Simulation summary

compound, space group, case, theory, remark, result
bismuth oxytelluride, "I4/mmm, #139", +0.5% uniaxial strain along [110], PET-OMAD-S (machine-learned potential), -, cell volume per atom 19.9 Å³ per atom
SnMoO4, "I4_1md, #109", -, mBEEF, doubtful: it includes the strain energy of another functional's geometry, E_form -1.91 eV/atom
Ta12RhAuSb2, "Pmm2, #25", +0.8% biaxial strain in the (001) plane, DFT-PBEsol, -, electronic DOS in a window of about ±0.4 eV centered on the Fermi energy 0.835 states/eV per atom; strain-induced change in total energy 3.125 meV per atom; average in-plane stress (σxx + σyy)/2 (tensile > 0) 3.450 GPa
TiRh2Al5, Cm, -0.8% uniaxial strain along [001], DFT-r2SCAN, -, "electronic DOS in a window of about ±0.2 eV centered on the Fermi energy 0.474 states/eV per atom; strain-induced change in total energy 0.474 meV per atom; uniaxial stress (+ tensile, − compressive) -1.345 GPa"